According to TASK, P on Si's site with added H near the interface of nitrided SiO2 on the polar faces of 4H-SiC (d = 3.3 Å into 4H-SiC, interface 1, 4H-SiC (0001) (Si face)/nitrided SiO$_2$) (remark: one site in one model; the passivant doesn't stay bonded at the defect; its depth differs with its charge; the same calculation in HSE06 missed its lab check) has a +2/+1 trap level above the valence band edge of 4H-SiC of 0.33 eV.